DFT results

Ca3PdZn8(100) surface (C2/m), 8.7 Å slab by r2SCAN+D3(BJ)-ATM → calculated VBM–CBM gap 0.00 eV
Ba3LaO4 (C2/m) by DFT-PBEsol → bulk modulus B0 86 GPa
LiZrSe2 (P-3m1) by DFT-r2SCAN → ΔHf -1.56 eV per atom
Hf3TaNb2C6(010) surface (C2/m), 9.6 Å slab by DFT-HSE06 (remark: doubtful: it includes the strain energy of another functional's geometry) → specific surface energy 3.64 J/m²
Nb5Au (Cmmm) by optB88-vdW → average DOS within approximately ±0.4 eV of the Fermi level 0.932 states/eV per atom
CaFeCoC2 (I-4m2) by DFT-r2SCAN → average DOS within approximately ±0.4 eV of the Fermi level 0.401 states/eV per atom
HgZnSSe (Cm), chlorine atom occupying a sulfur lattice site (Cl_S) (next to 1 Hg and 3 Zn), 1 out of 9 by DFT-r2SCAN → lattice parameter a 7.073 Å, cell length b 4.116 Å, c-axis length 20.72 Å, mean dopant-site bond length (CN = 4) 2.941 Å, per-atom volume change ΔV/V0 2.943 %
La3Ir2PtSn3(10-10) surface (P-62m), 13.0 Å slab by HSE12s (remark: doubtful: it includes the strain energy of another functional's geometry) → specific surface energy 1.13 J/m²
MgMnGe (P4/nmm), (100) surface, 3.8 Å film by DFT (LDA) → work function φ 4.02 eV
Sc2AsPO6 (R3m) by DFT-r2SCAN → θD from the mean sound velocity 409.2 K
Y3PTe2, (10-10) film, about 11 Å thick (on the ordered crystal's own axes), with Se for the outermost Te by DFT-PBEsol → work function φ 3.25 eV
Hg2Zn3Se2Te3 (Cm), neutral interstitial oxygen atom (O_i), relative to the pure elements, supercell of 30 atoms by DFT-PBEsol → E_form -0.36 eV
NaCd2InS4(100) surface (I-42m), 6.0 Å slab by DFT (LDA) → ionization potential 5.53 eV
ScInAl2N4(010) surface (C2/m), 6.1 Å slab by HISS → calculated VBM–CBM gap 2.02 eV
RuCuAl3(110) surface (I4mm), 6.6 Å slab by DFT-PBEsol → specific surface energy 1.44 J/m²
La4CoPd (P2/m) by DFT-PBEsol → average DOS within approximately ±0.4 eV of the Fermi level 1.098 states/eV per atom, excess enthalpy over a mechanical mixture of R-3m La2Pd and R-3m La2Co -11.04 meV atom⁻¹
CdSbO2Cl (P21/m), (110) surface, 9.9 Å film by SG4 (remark: doubtful: it includes the strain energy of another functional's geometry) → specific surface energy 0.37 J/m²
NbSe2Cl2 (P-1) by HSE12 → calculated VBM–CBM gap 2.28 eV
Au4In3Sb (Pmm2) by MS0 → V/N 20.8 Å³ per atom
VNi5In (P4/mmm) by HISS → average DOS within approximately ±0.4 eV of the Fermi level 0.402 states/eV per atom
MoAs2 (Cmc2_1), neutral arsenic vacancy (V_As) (5-fold site), 36-atom host supercell by DFT (LDA) → average DOS within approximately ±0.4 eV of the Fermi level 0.499 states/eV per atom
InGa5Sb6 (P1), neutral antimony vacancy (V_Sb) (site 2 of 6), relative to the pure elements, supercell of 24 atoms by MS-B86bl (remark: doubtful: it includes the strain energy of another functional's geometry) → E_form 2.02 eV
U2N2Te (I4/mmm), oxygen atom occupying a nitrogen lattice site (O_N), 1 out of 10 by BEEF-vdW → average DOS within approximately ±0.4 eV of the Fermi level 1.380 states/eV per atom, spin polarization near the Fermi level 96.91 %, net spin magnetization integrated over the cell 21 Bohr magnetons, maximum local spin moment 2.102 Bohr magnetons
CsTiSeS2(110) surface (P-1), 3.4 Å slab by DFT-PBEsol → specific surface energy 0.64 J/m²
Pt2GeSi2 (P21/m), (010) surface, 5.4 Å film by DFT-PBEsol → specific surface energy 1.44 J/m²
VB2F8 (C2/m), neutral interstitial lithium atom (Li_i), 33-atom host supercell by Hartree-Fock → net spin magnetization integrated over the cell 10 Bohr magnetons, maximum local spin moment 3.090 Bohr magnetons
PuOI (P4/nmm), two-dimensional (2D) nanosheet, N = 2 layers by LDA+U (remark: doubtful) → average DOS within approximately ±0.2 eV of the Fermi level 0.914 states/eV per atom, spin polarization near the Fermi level 100 %
Ba4Mg3Cd (Im-3m) by DFT-HSE06 → bulk modulus B0 16 GPa
Y3AgPd2Si2Ge (Amm2) by LAK → average DOS within approximately ±0.4 eV of the Fermi level 0.472 states/eV per atom
Nb4SnC2P(11-20) surface (P-6m2), 8.1 Å slab by DFT-r2SCAN → average DOS within approximately ±0.2 eV of the Fermi level 0.615 states/eV per atom
monoclinic Cu2SiS3(010) surface, 16.6 Å slab by DFT-HSE06 → CBM depth below vacuum 4.45 eV
Hf3S2SeTe3 (P31m) by TM → average DOS within approximately ±0.2 eV of the Fermi level 0.160 states/eV per atom